DFT results

crystal; system; functional; remark; ideal coercive field from the steepest point of the switching energy profile, forward [MV/cm]; homogeneous-switching coercive field from the path's steepest slope, backward [MV/cm]
wurtzite AlN with Zn on 8.33% of the cation sites and Si on 8.33% of the cation sites; (0001) film at -2% biaxial strain, one quasi-random Al40Zn4Si4N48 cell, uniform polarization reversal through the layered hexagonal structure; DFT-PBEsol; "the same calculation in r2SCAN+rVV10 missed its lab check; real films switch at far lower fields"; 45.1; 45.2
Pca2₁ Hf0.5Zr0.5O2 with 12.5% In on cation sites, compensated by vacancies on 3.12% of O sites; zero stress, single Hf14Zr14In4O62 SQS, homogeneous polarization switching via Pbcm, O ions crossing the cation planes; DFT-PBEsol; "the same calculation in r2SCAN+rVV10 missed its lab check; real films switch at far lower fields"; 18.9; 19.6
Hf0.5Zr0.5O2:(Nb,N) in the polar Pca2₁ phase, 6.25% cation-site Nb and 3.12% anion-site N; stress-free, single Hf15Zr15Nb2O62N2 special quasirandom structure, collective polarization reversal through the nonpolar tetragonal intermediate; r2SCAN+rVV10; "this method missed its lab check; real films switch at far lower fields"; 11.6; 13.8
wurtzite Al0.75Sc0.25N with Gd on 4.17% of the cation sites; stress-free, one quasi-random Al34Sc12Gd2N48 cell, uniform polarization reversal through the layered hexagonal structure; DFT-r2SCAN; "the same calculation in r2SCAN+rVV10 missed its lab check; real films switch at far lower fields"; 19.6; 19.0